{"compound": "Cr2SiMoC4", "space_group": "P3m1", "method": "PBEsol", "lowest optical phonon at the zone centre (negative if imaginary) [cm⁻¹]": 54.93}
{"compound": "1T-HfTe2", "system": "pressurized to 0.5 GPa", "method": "rVV10", "lowest optical phonon at the zone centre (negative if imaginary) [cm⁻¹]": 86.34}
{"compound": "KLi2LaP2", "space_group": "P-3m1", "method": "LDA", "lowest optical phonon at the zone centre (negative if imaginary) [cm⁻¹]": 90.53}
{"compound": "SrAg2Ga", "space_group": "R-3m", "system": "uniaxially strained by -1.6% along [1-100]", "method": "SevenNet-0 (machine-learned potential)", "lowest optical phonon at the zone centre (negative if imaginary) [cm⁻¹]": 56.27}
{"compound": "TaNbMn", "space_group": "Imma", "method": "HSE06", "remark": "doubtful", "lowest optical phonon at the zone centre (negative if imaginary) [cm⁻¹]": 116.2}
{"compound": "HfZrIn", "space_group": "P4/nmm", "method": "HISS", "lowest optical phonon at the zone centre (negative if imaginary) [cm⁻¹]": 77.14}
{"compound": "hcp Ni", "space_group": "P63/mmc", "system": "+1.5% shear strain between [1-100] and [11-20]", "method": "HSE12", "lowest optical phonon at the zone centre (negative if imaginary) [cm⁻¹]": 130.6}
{"compound": "Ti2Ir", "space_group": "I4/mcm", "method": "HSE06", "lowest optical phonon at the zone centre (negative if imaginary) [cm⁻¹]": 122.4}